With DFT (r2SCAN), we obtain for Cu₅Ni₆Ta (P2/m) an electronic density of states near the Fermi level (within about 0.4 eV) of 0.607 states/eV per atom.